Calculated properties

Formula; Symmetry; System; Functional; Remark; Axial ⁹¹Zr hyperfine coupling b (A∥ = a + 2b) [MHz]
monoclinic ZrO2; P21/c; Cl replacing O adjacent to Mg replacing Zr, charge -2, spin 1/2, on the O site with 3 Zr at a mean 2.09 Å, about C1 symmetry, nucleus: Zr with 6 O at 2.12 to 2.29 Å and 1 Cl at 2.48 Å, with the most spin; PBEsol on HSE06 geometries; "hardly checked against measurements for such a metal; the orbital term is left out, and may be large; the isotropic part lacks core polarization"; -9.09